Calculated properties

GeSi3C4 (space group P3m1), biaxial ε_∥ = -1.5%, (0001) plane; HSE06@PBE; computed band gap 2.83 eV
ThTc2Si2 (space group I4/mmm); SevenNet-l3i5 (machine-learned potential); V/N 17.9 Å³/atom
CdZn3SO3 (space group Pm); r2SCAN; lowest optical-branch frequency at the BZ center (negative for an imaginary mode) 43.61 cm⁻¹
SrCaRu2O6 (space group I-42m), (001) in-plane biaxial strain of -2.4%, no out-of-plane cell relaxation; r2SCAN; average nearest-neighbor distance 2.051 Å; shortest bond length from O to its first coordination sphere 1.944 Å; longest O–neighbour distance in the first coordination sphere 1.990 Å